Computed values

amorphous InGaZnO4 of low density (5.53 g/cm³), Zn atom (neighbours O at 1.91, 1.92, 1.96 and 1.97 Å; nearest metal Ga at 2.83 Å), defect-free, quenched sample 1 by LAK ΔSCF on r2SCAN geometries (remark: not checked against measurements; a learned potential made the glass) -> core-electron binding energy shift ΔCEBE of Zn 2p from the Zn mean in the defect-free film -0.32 eV
H-terminated Si$_{0.5}$Ge$_{0.5}$(001)-(2×1) apart from the reaction site, pseudomorphically strained to Si (−2.0%), reaction Si2H6(g) → SiH3* + SiH3* (dissociative adsorption; SiH3 goes to the Si atom and SiH3 to the Ge atom) at the two atoms of one dimer (bare Si and bare Ge), 2.36 nm² surface cell by transition-state theory on rev-vdW-DF2//r2SCAN+rVV10 (remark: r2SCAN+rVV10 missed its lab check on barriers; one random arrangement of the alloy) -> log10 k (s⁻¹) for barrier crossing from the adsorbed state, 800 °C 8.9, log10 k (s⁻¹) for barrier crossing from the adsorbed state, 1000 °C 9.4
the gas-phase dissociative ionization e⁻ + MnF3 → MnF2 + F⁺ + 2 e⁻ by CCSD(T)//ωB97X-D3(BJ) (remark: not checked against measurements) -> thermodynamic energy threshold E$_{thr}$ at 0 K 20.38 eV
amorphous In-Zn-O with In:Zn = 5:1, In atom (bonded to 5 O; 2.29 Å from the defect) at an O vacancy (charge +2; the missing O was bonded to 4 In; nearest metals In at 2.3 Å, In at 2.5 Å, In at 2.6 Å, In at 2.7 Å and Zn at 3.2 Å) by LAK on r2SCAN geometries (remark: such values missed their lab check, which had only other elements; a learned potential made the glass) -> ¹¹⁵In quadrupole coupling C_Q (eQV_zz/h) 307 MHz
single interstitial Re atom in a-Ti$_{37}$Al$_{27}$C$_{36}$, starting positions at the largest voids, after relaxation, mean over sites by r2SCAN meta-GGA (remark: a learned potential made the glass) -> local magnetic moment of Re in the relaxed position 0.0 μ_B, distance from Re to its nearest neighbor at rest 2.18 Å
tantalum nitride (P$\bar{6}$m2), cleavage along the (0001) plane, structure type: WC, bulk layer spacing at the cut: 1.44 Å, terminations of the two faces: Ta/N by r2SCAN meta-GGA (remark: r2SCAN probably overstates the clean faces' magnetism) -> largest magnetic moment on any atom after rigid separation by 1.9 Å 0.30 μ_B, largest magnetic moment on any atom after rigid separation by 2.6 Å 0.23 μ_B, largest local moment μ$_{max}$ in the unrelaxed, widely separated halves 0.25 μ_B
an intermediate of the gas-phase ligand exchange NiCl2 + Al(CH3)3 → Ni(CH3)Cl + Al(CH3)2Cl, triplet, with both the old and the new bonds by ωB97X-V -> length of the Ni–Cl bond that is cleaved in the reaction 2.39 Å, Mayer bond order for the nickel–chlorine bond that undergoes cleavage in the reaction 0.47, length of the Al–C bond that is cleaved in the reaction 2.05 Å, Mayer bond order for the aluminum–carbon bond that undergoes cleavage in the reaction 0.71, r_Ni–C (bond formed during the reaction) 2.23 Å, Ni-C Mayer bond order (bond formed by the reaction) 0.46
Si–N bond-breaking reaction between OH⁻ and a cluster mimicking silicon nitride (Si(OH)$_3$-NH$_2$) under aqueous conditions, associative pathway, 4 additional explicit waters, etchant concentration 1 mol/L by ωB97M-V/SMD//B3LYP-D4 (remark: this method missed its lab check; ωB97M-V's Si-N barriers are far below those from measured etch rates) -> effective activation Gibbs energy at 25 °C (maximum rise above the lowest preceding minimum, reactants included) 47.1 kJ/mol, log10 of the per-bond transition state theory rate in s⁻¹ at 25 °C in 1 M etchant 4.5, log10 of the bimolecular Eyring rate constant per bond (L mol⁻¹ s⁻¹, 25 °C, dilute limit) 5.6
H/Ge(110) surface, H-covered everywhere but the reaction site, reaction H2O(g) → OH* + H* (dissociative adsorption) at two bonded surface atoms (bare Ge and bare Ge), 1.36 nm² surface cell by RPBE//r2SCAN+rVV10 (remark: not checked against measurements) -> binding energy before reaction (negative if bound) -0.21 eV, E(product) − E(separated reactants) -0.73 eV
the reaction AlH(CH3)Cl* → Al(CH3)Cl* + H* on Al-terminated γ-TiAl(110) by rev-vdW-DF2 -> breaking Al-H bond distance at the TS 2.04 Å, ν$_{imag}$ of the transition state (magnitude, slab frozen) 304 1/cm, net QTAIM charge on the adsorbate in the transition state -1.15 e, ZPE correction to E$_a$,fwd -0.07 eV
InAs (F-43m) with Cd on 6.25% of the In sites (1.1×10²¹ cm⁻³), periodic array of neutral dopants, at the undoped r2SCAN+rVV10 lattice, no spin-orbit coupling by HSE06 on r2SCAN geometries (remark: not checked against measurements) -> Fermi energy measured down from the top of the valence band in the dopant-free host with as many holes and a uniform neutralizing background 0.299 eV
fcc Rh(310) with a flat, clean surface, primitive surface cell by r2SCAN meta-GGA -> top interlayer relaxation Δd$_{12}$ (negative = contraction) -9.2 %
the reaction SiF4* → SiF3* + F* on Ir(111) by optB88-vdW//rev-vdW-DF2 (remark: not checked against measurements) -> energy change of the surface reaction, each species adsorbed on its own 0.51 eV
the gas-phase dissociative electron attachment e⁻ + AlMe3(AsH3) → AlMe3⁻ + AsH3 by CCSD(T)//ωB97X-D3(BJ) (remark: not checked against measurements) -> thermodynamic energy threshold E$_{thr}$ at 0 K 0.34 eV
clean monoclinic HfO$_2$($\bar{1}$11) surface, O atom (bonded to Mo) of intact adsorbed MoO2Cl2, coverage 0.76 × 10¹⁴ cm⁻² by PBEsol ΔSCF on r2SCAN+rVV10 geometries (remark: not checked against measurements) -> O 1s BE shift (reference: O attached to Mo in MoO$_2$Cl$_2$ vapor) -2.25 eV
2H-tungsten disulfide (P6$_3$/mmc), Zn at the W position, Δμ$_i$ = 0 for all elements, relative to the elemental phases by HSE06 hybrid DFT (remark: a lower state may be missing; a hybrid suits this metal reservoir poorly; not checked against measurements) -> formation energy with the Fermi level at midgap 4.86 eV, ground-state defect charge for E$_F$ − E$_V$ = E$_g$/2 -1 e, defect formation energy at the valence band maximum (q = -1) 5.66 eV, defect formation energy at the valence band maximum (q = -2) 6.75 eV
bare Mo(110), reaction Hf(NMe2)4 → Hf(NMe2)3* + NMe2* (Hf(NMe2)4 = tetrakis(dimethylamido)hafnium) at a full inhibitor layer of trimethoxy(propyl)silane (bound by Si(nPr)(OMe)3 → SiC5H13O2* + CH2O* + ½ H2; 2.0 per nm²), 1.54 nm² cell, gas at 10 Pa by transition-state theory on optB88-vdW//r2SCAN+rVV10 (remark: not checked against measurements; an unconfirmed saddle; the inhibitors move aside, over an unknown barrier; with estimated vibrations) -> log10 k$_{fwd}$ (k$_{fwd}$ in s⁻¹, adsorbed reactant) at 250 °C -6.6
Ru (Fm-3m), Mo on Ru's site at the intrinsic stacking fault on (111) by r2SCAN (VASP) (remark: not checked against measurements) -> ΔE$_{seg}$ (site adjacent to the fault plane, nearest position, negative = segregation favored) -0.012 eV, E$_{seg}$ at the most stable site near the fault, negative for binding -0.013 eV
gas-phase dissociative ionization e⁻ + GaMe2(OSiMe3) → GaMe2 + OSiMe3⁺ (rearranged) + 2 e⁻ by ωB97M-V//ωB97X-D3(BJ) (remark: not checked against measurements) -> thermodynamic energy threshold E$_{thr}$ at 0 K 10.78 eV
cubic boron arsenide (F$\bar{4}$3m), Mo at the B position, 1E20 defects/cc, defect charge -1, free-carrier scattering off by PBEsol (partly with r2SCAN force constants) + T-matrix and Boltzmann transport (remark: the same calculation in r2SCAN missed its lab check on dopants that give free carriers; from a small supercell, whose images affect the defect strongly) -> average inverse relaxation time for phonon-defect scattering at 1.5 THz (force-constant change ΔK only) 0.44 ns⁻¹, average inverse relaxation time for phonon-defect scattering at 2 THz (force-constant change ΔK only) 1.5 ns⁻¹, average inverse relaxation time for phonon-defect scattering at 3 THz (force-constant change ΔK only) 14 ns⁻¹, average inverse relaxation time for phonon-defect scattering at 4 THz (force-constant change ΔK only) 150 ns⁻¹, average inverse relaxation time for phonon-defect scattering at 6 THz (force-constant change ΔK only) 66 ns⁻¹, average inverse relaxation time for phonon-defect scattering at 8 THz (force-constant change ΔK only) 37 ns⁻¹
cubic diamond (carbon), substitutional Ga atom by r2SCAN meta-GGA (remark: this charge state isn't settled) -> r$_{min}$(Ga–C), charge state q = +1 1.77 Å, gallium displacement from the lattice site in the +1 charge state 0.03 Å
one Ni atom on free-standing monolayer 1H-WS2 with two S vacancies, one in each face and as close as they can be, at the transition state for passing through by r2SCAN+rVV10 -> atom-to-midplane distance of the sheet 0.68 Å, Q$_B$(Ni) -0.59 e, m$_{Hirshfeld}$(Ni) 0.00 μ_B, total magnetization 0 μ_B, r$_{min}$(Ni–W) 2.20 Å, deformation energy, E$_{def}$, of the 2D sheet 3.20 eV
cleavage by aqueous H$_3$PO$_4$ of the Si–N bond of Si(NH$_2$)$_2$-NH in cyclic Si(NH$_2$)$_2$NH(SiH$_2$NH)$_2$, a cluster model for silicon nitride, associative pathway, 3 additional explicit waters, etchant concentration 1 mol/L by ωB97M-V/SMD//B3LYP-D4 (remark: this method missed its lab check) -> electronic energy of the post-reaction complex with respect to the separated reactants -192.8 kJ/mol
gas-phase fragmentation of precursor ion Pt(CO)$_3$(NH$_3$)⁺ to product ion Pt(CO)$_2$(NH$_3$)⁺ and neutral CO by ωB97M-V//ωB97X-D3(BJ) (remark: not checked against measurements; far from the other functionals) -> dissociation energy at 0 K 0.56 eV